DFT-HSE06 gives nickel hopping between interstitial positions in cubic Y2O3 (Ia-3) (path: the lowest for long-range travel, charge 0) (remark: not checked against measurements) a lowest eigenvalue of the saddle-point elastic dipole tensor relative to the orientation-averaged ground state (positive for lattice expansion) of -7.6 eV, a middle eigenvalue of ΔP = P_saddle − ⟨P_ground state⟩, with ⟨ ⟩ the average over orientations (positive for lattice expansion) of -4.4 eV and a maximum eigenvalue of the elastic dipole difference P_saddle − ⟨P_gs⟩, with ⟨ ⟩ the average over orientations (positive = expansive) of -0.7 eV. DFT-HSE06 gives helium hopping between interstitial positions in GaAs (path: the lowest for long-range travel, charge 0) (remark: the same calculation in r2SCAN missed its lab check) a lowest eigenvalue of the saddle-point elastic dipole tensor relative to the orientation-averaged ground state (positive for lattice expansion) of -1.9 eV, a middle eigenvalue of ΔP = P_saddle − ⟨P_ground state⟩, with ⟨ ⟩ the average over orientations (positive for lattice expansion) of 2.9 eV and a maximum eigenvalue of the elastic dipole difference P_saddle − ⟨P_gs⟩, with ⟨ ⟩ the average over orientations (positive = expansive) of 2.9 eV.